| Compound | Symmetry | Case | Functional | Result |
|---|---|---|---|---|
| (201) Ti4MnGaAl2 surface | P4/mmm, tetragonal | - | r²SCAN | vacuum work function 4.40 eV |
| FeV(BO3)2 | R-3, rhombohedral | start: r²SCAN | spin-polarised G0W0@r2SCAN | energy separation from the CBM up to the lowest empty d state in one-shot GW on r2SCAN 0.00 eV |